DFT results

Within our DFT code (r2SCAN, Freysoldt), a fourfold-coordinated vacancy adjacent to one Sr dopant in polar HfO2 at Δμ(O) = −3 eV is found to have a trap depth of the first electron of 1.63 eV, an optical trap energy of the first electron of 2.72 eV, an effective electron correlation energy U of 0.480 eV and a binding energy Eb of 1.82 eV.
Within VASP (PBEsol, Makov-Payne), fourfold vacancy beside Ti and Mg in Y2O3 at Δμ(O) = −4 eV is found to have a trap depth of the first electron of 1.44 eV, an effective electron correlation energy U of 0.518 eV and a binding energy Eb of 1.88 eV.